WC predicts that WRu3 (Pmm2) (remark: doubtful: it includes the strain energy of another functional's geometry) has an energy per atom referenced to the P63/mmc structure of 38.19 meV per atom.
r²SCAN gives LiZn2GaSe4 (I-42m) a volume of 22.9 Å³/atom.
r²SCAN gives Cs2PbBrI3 (Immm) a unit cell dimension a of 5.934 Å, a lattice parameter b of 6.259 Å, a cell parameter along the c axis of 19.47 Å, a mass density of 4.287 g/cm^3, an avg. NN distance r_NN of 3.311 Å and an average bond length from Cs to its 9 closest atoms of 4.162 Å.
MS-PBEl gives YScHf (I4mm) a volume of 26.4 Å³/atom.
HSE predicts that bismuth-I (ε_[1-100] = +3%, uniaxial) (remark: without LO-TO splitting) has a highest phonon wavenumber at q = 0 (without LO–TO splitting) of 114 cm⁻¹. In the lab, unstrained Bi (rhombohedral, R-3m) shows a highest zone-centre phonon of 90 cm⁻¹ (single crystal, 300 K, Raman scattering).
HSE gives Hf2Mo (P-3m1) (remark: without LO-TO splitting) a highest phonon wavenumber at q = 0 (without LO–TO splitting) of 188 cm⁻¹.
r²SCAN predicts that In7P2As2Sb3 (I-4m2) has a volume of 30.4 Å³/atom.
PET-MAD-S 1.6 (machine-learned potential) gives NaBiTe2 (R3m) a bulk modulus B_0 of 28 GPa.